Task: estimate the vdW-DF-C09 result for a thin film exposing the (100) face of gallium antimonide (t ≈ 14 Å, outermost Sb atoms replaced with As) (remark: doubtful).
Answer: work function 4.43 eV